Sc₃AsSe₆ (No. 5) by r2SCAN+rVV10 -> formation energy per atom -1.51 eV/atom
BaRh₂Si₂ (No. 14) by DFT (r2SCAN) -> formation energy per atom -0.96 eV/atom
ScFe₄Ga₈ (No. 139) by DFT (r2SCAN) -> formation energy per atom -0.22 eV/atom
Co₂Sb₂O₅ (No. 14) by r2SCAN+U+rVV10 -> formation energy per atom -1.26 eV/atom
SrMnO2(SO4) (P-1) by r2SCAN+U -> formation energy per atom -2.19 eV/atom
Bi₄PoTe₄Se (No. 6) by rev-vdW-DF2 -> formation energy per atom -0.24 eV/atom
pyrochlore Y₂Ti₂O₇ (No. 227) by DFT (r2SCAN) -> formation energy per atom -3.65 eV/atom [experiment: formation enthalpy -3874 kJ/mol (298 K)]
Cr₂O(PO₄) (No. 15) by r2SCAN+U -> formation energy per atom -2.33 eV/atom